Task: estimate the B3LYP-D4/C-PCM with 12 explicit outer waters result for aqueous [Si(C3H2O4)(C3H3O4)(OH)(H2O)2] (octahedral, singlet, ligand bound by 3 carboxyl O, protonated at carboxyl O; ligand, in any protonation state: malonate).
Answer: mean silicon–carboxyl oxygen bond length 1.785 Å, average Si–O(hydroxide) bond length 1.696 Å, d_avg(Si–OH₂) 1.839 Å, number of H-bonds donated to outer-shell waters 4 and total number of HBs accepted from the outer solvating waters 6